First-principles data

optB88-vdW gives Au2Zn (I4/mmm) an energy of formation of -0.16 eV per atom.
DFT-PBEsol gives BrCl5MnTl2 (I4mm) a lowest optical phonon at the zone centre (negative if imaginary) of 17.95 cm⁻¹.
DFT-PBEsol gives Na6OTe2 (P-3m1) a calculated smallest direct gap of 1.408 eV.
DFT-PBEsol predicts that Al2Cu2IrNiTi2 (P-4m2) has a lowest optical phonon at the zone centre (negative if imaginary) of 76.85 cm⁻¹, a resistivity from phonons at 300 K (in the basal plane) of 68.71 μΩ cm, a resistivity from phonons at 300 K (along c) of 53.86 μΩ cm, an electron-phonon coupling constant λ of 0.551 and an electrons' mean free path at 300 K of 2.440 nm.